Simulation summary

r2SCAN on r2SCAN+rVV10 geometries run on SiO2(101) (α-cristobalite, single SiOH: 4.9 nm⁻²), C atom (in C8H21HfN2O2; bonded to 3 H and C; one of 2 alike) of the adsorbed product of the step O-Hf(NEtMe)3* + glycol → O-Hf(NEtMe)2(OCH2CH2OH)* + HNEtMe (earlier: Hf(NEtMe)4 binds at O-H and loses NEtMe as HNEtMe), adsorbed at a surface density of 0.61 × 10¹⁴ per cm² (remark: the product may have lower forms) finished: Bader charge of C (ground state) = 0.03 e, Bader charge of C (with the core hole, counting its charge) = -1.06 e, adsorbate's gain of Bader electrons with the core hole (which overstates the charge transfer) = 0.05, range of the initial-state C 1s shifts over the like atoms (highest less lowest) = 0.30 eV
r2SCAN on r2SCAN+rVV10 geometries run on hydroxylated m-HfO2(-111) with terminal and bridging OH coverages of 2.3 and 2.3 nm⁻², C atom (bonded to H and 2 N) of intact adsorbed imidazole, adsorbed at a surface density of 0.76 × 10¹⁴ per cm² finished: Bader charge of C (ground state) = 1.10 e, Bader charge of C (with the core hole, counting its charge) = -0.19 e, adsorbate's gain of Bader electrons with the core hole (which overstates the charge transfer) = 0.15